First-principles data

At the HSE06 on r²SCAN geometries level, a Zn atom (neighbours O at 1.96, 1.98, 2.03 and 2.03 Å; nearest metal Zn at 3.08 Å; 2.02 Å from the defect) at an O vacancy (charge +1; the missing O was bonded to 2 Ga and 1 Zn; nearest metals Ga at 1.5 Å, Ga at 1.8 Å, Zn at 2.0 Å, In at 3.2 Å and Zn at 3.2 Å) in amorphous oxide with a metal composition of In:Ga:Zn = 1:1:2 (remark: not checked against measurements; a learned potential made the glass; the structure isn't a minimum in HSE06; the isotropic part lacks core polarization; this form is never the stable one in HSE06) shows an isotropic value of the ⁶⁷Zn hyperfine A tensor of -12.7 MHz, a principal value of A(⁶⁷Zn) with the smallest magnitude of -9.8 MHz, a principal ⁶⁷Zn HFCC (middle in magnitude) of -13.7 MHz and a ⁶⁷Zn hyperfine coupling A_zz (largest-magnitude principal value) of -14.7 MHz. According to HSE06 on r²SCAN geometries, a Zn atom (neighbours O at 1.90, 1.92, 1.94 and 2.02 Å; nearest metal Zn at 3.04 Å; 2.38 Å from the defect) at an O vacancy (charge +1; the missing O was bonded to 1 Ga and 3 Zn; nearest metals Zn at 1.8 Å, Ga at 1.8 Å, Zn at 2.4 Å, Zn at 2.7 Å and Zn at 3.3 Å) in amorphous oxide with a metal composition of In:Ga:Zn = 1:3:6 (remark: not checked against measurements; a learned potential made the glass; the isotropic part lacks core polarization; this form is never the stable one in HSE06) has an isotropic value of the ⁶⁷Zn hyperfine A tensor of -6.2 MHz, a principal value of A(⁶⁷Zn) with the smallest magnitude of -4.7 MHz, a principal ⁶⁷Zn HFCC (middle in magnitude) of -6.3 MHz and a ⁶⁷Zn hyperfine coupling A_zz (largest-magnitude principal value) of -7.6 MHz. According to r2SCAN, a Zn atom (neighbours O at 1.87, 1.90, 1.96 and 2.12 Å; H at 1.79 Å; nearest metal In at 3.06 Å; 1.79 Å from the defect) at interstitial H (charge 0; as H on metal; nearest metals Zn at 1.8 Å, In at 2.1 Å, In at 2.7 Å, Ga at 3.2 Å and In at 3.5 Å) in melt-quenched amorphous InGaZnO4 (quench rate 270 K/ps) (remark: a learned potential made the glass; the structure isn't a minimum in HSE06; the isotropic part lacks core polarization; this form is never the stable one in HSE06) has an isotropic value of the ⁶⁷Zn hyperfine A tensor of -59.0 MHz, a principal value of A(⁶⁷Zn) with the smallest magnitude of -44.0 MHz, a principal ⁶⁷Zn HFCC (middle in magnitude) of -54.5 MHz and a ⁶⁷Zn hyperfine coupling A_zz (largest-magnitude principal value) of -78.6 MHz. According to HSE06 on r²SCAN geometries, a Zn atom (neighbours O at 1.89, 1.95 and 1.96 Å; nearest metal Ga at 2.94 Å; 3.89 Å from the defect) at an O vacancy (charge +1; the missing O was bonded to 1 Ga and 3 Zn; nearest metals Ga at 1.9 Å, Zn at 2.2 Å, Zn at 2.3 Å, Zn at 2.5 Å and Zn at 3.5 Å) in amorphous Ga-Zn mixed oxide with a molar Ga-to-Zn ratio of 1:2 (remark: not checked against measurements; a learned potential made the glass; it may ionize in a larger cell; the isotropic part lacks core polarization; this form is never the stable one in HSE06) has an isotropic value of the ⁶⁷Zn hyperfine A tensor of 24.6 MHz, a principal value of A(⁶⁷Zn) with the smallest magnitude of 23.9 MHz, a principal ⁶⁷Zn HFCC (middle in magnitude) of 24.3 MHz and a ⁶⁷Zn hyperfine coupling A_zz (largest-magnitude principal value) of 25.5 MHz. At the HSE06 on r²SCAN geometries level, a Zn atom (neighbours O at 1.91, 1.94, 2.21 and 2.21 Å; nearest metal Zn at 2.81 Å; 2.09 Å from the defect) at an O vacancy (charge +1; the missing O was bonded to 4 Zn; nearest metals Zn at 2.0 Å, Zn at 2.0 Å, Zn at 2.1 Å, Zn at 2.2 Å and Zn at 2.8 Å) in amorphous Ga-Zn oxide (Ga:Zn = 1:5) (remark: not checked against measurements; a learned potential made the glass; it may ionize in a larger cell; the isotropic part lacks core polarization; this form is never the stable one in HSE06) shows an isotropic value of the ⁶⁷Zn hyperfine A tensor of 115 MHz, a principal value of A(⁶⁷Zn) with the smallest magnitude of 108 MHz, a principal ⁶⁷Zn HFCC (middle in magnitude) of 112 MHz and a ⁶⁷Zn hyperfine coupling A_zz (largest-magnitude principal value) of 124 MHz. At the HSE06 on r²SCAN geometries level, a Zn atom (neighbours O at 1.89, 1.95 and 2.01 Å; nearest metal Ga at 2.62 Å; 2.51 Å from the defect) at an O vacancy holding one H (charge 0; as H on metal; the missing O was bonded to 2 Ga and 1 Zn; nearest metals Ga at 1.6 Å, Ga at 1.9 Å, Zn at 2.5 Å, Zn at 3.0 Å and Zn at 3.3 Å) in amorphous Ga-Zn mixed oxide with a molar Ga-to-Zn ratio of 1:1 (remark: not checked against measurements; a learned potential made the glass; the isotropic part lacks core polarization; this form is never the stable one in HSE06) shows an isotropic value of the ⁶⁷Zn hyperfine A tensor of 117 MHz, a principal value of A(⁶⁷Zn) with the smallest magnitude of 105 MHz, a principal ⁶⁷Zn HFCC (middle in magnitude) of 107 MHz and a ⁶⁷Zn hyperfine coupling A_zz (largest-magnitude principal value) of 140 MHz. According to LAK on r²SCAN geometries, a Zn atom (neighbours O at 1.90, 2.00, 2.01, 2.10 and 2.49 Å; nearest metal Zn at 2.77 Å; 4.0 Å from the defect) at an O vacancy (charge +1; the missing O was bonded to 2 Ga and 1 Zn; nearest metals Ga at 1.6 Å, Zn at 1.8 Å, Ga at 2.0 Å, Ga at 3.3 Å and Ga at 3.4 Å) in amorphous In-Ga-Zn oxide (In:Ga:Zn = 1:1:4) (remark: not checked against measurements; a learned potential made the glass; it may ionize in a larger cell; the isotropic part lacks core polarization; this form is never the stable one in HSE06) has an isotropic value of the ⁶⁷Zn hyperfine A tensor of 22.0 MHz, a principal value of A(⁶⁷Zn) with the smallest magnitude of 21.3 MHz, a principal ⁶⁷Zn HFCC (middle in magnitude) of 21.4 MHz and a ⁶⁷Zn hyperfine coupling A_zz (largest-magnitude principal value) of 23.4 MHz. At the HSE06 on r²SCAN geometries level, a Zn atom (neighbours O at 1.94, 1.98, 2.00 and 2.05 Å; H at 1.77 Å; nearest metal Zn at 2.71 Å; 1.77 Å from the defect) at interstitial H (charge 0; as H on metal; nearest metals Zn at 1.8 Å, Zn at 1.8 Å, Zn at 1.9 Å, Zn at 2.8 Å and In at 3.2 Å) in amorphous In-Zn mixed oxide with a molar In-to-Zn ratio of 1:2 (remark: a learned potential made the glass; the isotropic part lacks core polarization; this form is never the stable one in HSE06) shows an isotropic value of the ⁶⁷Zn hyperfine A tensor of -31.9 MHz, a principal value of A(⁶⁷Zn) with the smallest magnitude of -17.4 MHz, a principal ⁶⁷Zn HFCC (middle in magnitude) of -34.5 MHz and a ⁶⁷Zn hyperfine coupling A_zz (largest-magnitude principal value) of -43.8 MHz. At the LAK on r²SCAN geometries level, a Zn atom (neighbours O at 1.91 and 1.94 Å; H at 1.67 and 1.70 Å; nearest metal Zn at 2.79 Å; 1.67 Å from the defect) at an O vacancy holding two H (charge +1; as two H on metals; the missing O was bonded to 4 Zn; nearest metals Zn at 1.7 Å, Zn at 2.0 Å, Zn at 2.5 Å, Zn at 3.2 Å and Zn at 3.5 Å) in amorphous In-Zn mixed oxide with a molar In-to-Zn ratio of 1:3 (remark: a learned potential made the glass; the structure isn't a minimum in HSE06; the isotropic part lacks core polarization; this form is never the stable one in HSE06) shows an isotropic value of the ⁶⁷Zn hyperfine A tensor of -4.9 MHz, a principal value of A(⁶⁷Zn) with the smallest magnitude of 11.4 MHz, a principal ⁶⁷Zn HFCC (middle in magnitude) of -11.7 MHz and a ⁶⁷Zn hyperfine coupling A_zz (largest-magnitude principal value) of -14.5 MHz.